Calculated properties

Calculations on Sc5Te (P4/mmm) with DFT-PBEsol yield an E_f of -0.37 eV atom⁻¹.
Calculations on eta-Mn3N2 with DFT-HSE06 yield a magnetic moment per atom of 0.00 μB per atom.
With DFT-PBEsol, we obtain for TiZrCSe (#187) a cell volume per atom of 14.5 Å³/atom.
With DFT (LDA), we obtain for GaCuCaBa (#160) an electronic density of states near the Fermi level (within about 0.2 eV) of 0.771 states/eV per atom and an average electron speed at the Fermi level of 3.041 10⁵ m/s.
Calculations on CdLi2GeSe2Te2 (#5) with optB86b-vdW (remark: doubtful: it includes the strain energy of another functional's geometry) yield an E_f of -0.60 eV atom⁻¹.
With DFT-HSE06, we obtain for Sc6O (#162) (at 1.5 GPa) a calculated band gap E_g of 0.00 eV.
With PET-OMat-S (machine-learned potential), we obtain for NiCo3Pd2Pt2 (#12) a cell volume per atom of 13.3 Å³/atom.
With DFT-HSE06, we obtain for Mg5Pd (#189) an electronic density of states near the Fermi level (within about 0.2 eV) of 0.323 states/eV per atom.
Calculations on PdKCsSi2 (#187) with DFT-r2SCAN yield a cell volume per atom of 41.1 Å³/atom.
With GFN1-xTB (tight binding), we obtain for GaAl2As3 (#146) a bulk modulus B of 63 GPa.
With DFT-PBEsol, we obtain for AgCuLa2Cd2P4 (#8) a G_H of 35.41 GPa, a Hill Young's modulus E_H of 92.45 GPa, a polycrystalline Poisson's ratio ν (Hill average) of 0.305, a polycrystalline longitudinal sound velocity of 4.480 km/s and a transverse wave speed c_T in a polycrystalline solid of 2.372 km/s.
With PET-OMat-S (machine-learned potential), we obtain for AlZnNO (#26) a cell volume per atom of 11.4 Å³/atom.
With DFT-r2SCAN, we obtain for InHf2N (#166) (remark: without LO-TO splitting) a maximum zone-center phonon frequency (no LO-TO splitting) of 525 cm⁻¹.
Calculations on CrV2Ti (#123) with MACE-MPA-0 (machine-learned potential) yield an E_f of 0.02 eV atom⁻¹.
Calculations on ordered In0.125Al0.875N (#156) (in the GaAl7N8 lattice) with DFT (LDA) yield a calculated direct gap E_g,dir of 1.619 eV.
Calculations on Tl2YLaTe2S2 (#10) with BEEF-vdW yield a m_e* of 1.00 m_0.